First-principles data

Task: estimate the DFT-LDA result for a neutral sulfur-on-titanium antisite in Cu3TiS4 (I-42m) (32 atoms per supercell).
Answer: DOS within ~0.4 eV of E_F 0.619 states/eV per atom

Q: What does HISS give for the ordered Cd0.25Zn0.75Se0.5Te0.5 (11-20) surface (P3m1) (d_slab = 4.2 Å) (remark: doubtful: it includes the strain energy of another functional's geometry)?
A: The surface formation energy is 0.18 J m⁻².